Within AM05, neutral antisite Rh on the Ge sublattice in Ba$_2$Rh$_5$Ge$_4$ (space group Fmmm, #69) (33 atoms/cell) is found to have a density of states within about 0.4 eV of the Fermi energy of 0.450 states/eV per atom.
Within HSEsol, a neutral Zr vacancy (site 2 of 2) in Hf2Zr2MoC5 (space group R3m) (30-atom cell) is found to have a density of states within about 0.4 eV of the Fermi energy of 0.330 states/eV per atom.
Within r²SCAN+D3(BJ), a neutral vacancy on the Zn sublattice in Sc$_4$PdZnAl$_2$ (space group R$\bar{3}$m, #166) (32 atoms/cell) is found to have a density of states within about 0.4 eV of the Fermi energy of 0.622 states/eV per atom.
Ti2CoNiSi2 (space group Pmc21) was studied in DFT-HSE06 (remark: doubtful: the average over energy may be far from the value at the Fermi level itself, and can even change the other way), where its density of states within about 0.4 eV of the Fermi energy equals 0.474 states/eV per atom.
Within DFT-HSE06, CaCu$_2$AsP (space group P3m1, #156) is found to have a density of states within about 0.4 eV of the Fermi energy of 0.462 states/eV per atom.
Ge at the vanadium position in A15 V$_3$Co (site fraction 1/24) was studied in DFT-PBEsol, where its density of states within about 0.4 eV of the Fermi energy equals 1.001 states/eV per atom.
Within DFT-HSE06, Hf$_6$Ir$_5$Rh (space group P$\bar{1}$, #2) is found to have a density of states within about 0.4 eV of the Fermi energy of 0.354 states/eV per atom.
A neutral vacancy on the Ga sublattice (site 2 of 8) in Ga$_8$N$_3$P$_3$Sb$_2$ (space group Pm, #6) (32 atoms/cell) was studied in DFT-HSE06, where its density of states within about 0.4 eV of the Fermi energy equals 0.086 states/eV per atom.
Within LAK, VCrGe$_2$O$_8$ (space group Imm2, #44) is found to have a density of states within about 0.4 eV of the Fermi energy of 0.213 states/eV per atom, a degree of spin polarisation around E$_F$ of 99.89 % and a largest on-site spin moment of 2.592 Bohr magnetons.
Nb2Ti3C5 (space group R-3m) was studied in SOGGA11, where its density of states within about 0.4 eV of the Fermi energy equals 0.296 states/eV per atom.
Within HSEsol, neutral interstitial Sn in Sn$_2$SiGe$_2$ (space group P1, #1) (30 atoms/cell) is found to have a density of states within about 0.4 eV of the Fermi energy of 0.124 states/eV per atom.
Within DFT-PBEsol, a neutral vacancy on the W sublattice in Ti$_4$WAl$_2$C$_3$ (space group R3m, #160) (40 atoms/cell) is found to have a density of states within about 0.4 eV of the Fermi energy of 0.361 states/eV per atom.
Within DFT-PBEsol, Ca$_2$Au$_4$Ga$_3$Sn (space group P$\bar{4}$m2, #115) (remark: doubtful: it relaxed to a cell whose proportions differ from the given one's by over 8%) is found to have a density of states within about 0.4 eV of the Fermi energy of 0.408 states/eV per atom.
Within SCAN+rVV10, Hf at the Ti position in TiNi$_7$ (space group Fm$\bar{3}$m, #225) (site fraction 1/4) is found to have a density of states within about 0.4 eV of the Fermi energy of 0.888 states/eV per atom, a degree of spin polarisation around E$_F$ of -63.12 %, a total magnetization of the cell of 12.41 Bohr magnetons and a largest on-site spin moment of 0.992 Bohr magnetons.
A neutral vacancy on the Ti sublattice in Sr$_4$TaTi$_3$O$_{12}$ (space group Im$\bar{3}$m, #229) (40 atoms/cell) was studied in DFT-r2SCAN, where its density of states within about 0.4 eV of the Fermi energy equals 0.404 states/eV per atom.
Within r²SCAN+D3(BJ), a neutral vacancy on the Pt sublattice (next to 3 Se and 3 Te) in PtSeTe (space group C2/m, #12) (36 atoms/cell) is found to have a density of states within about 0.4 eV of the Fermi energy of 0.305 states/eV per atom.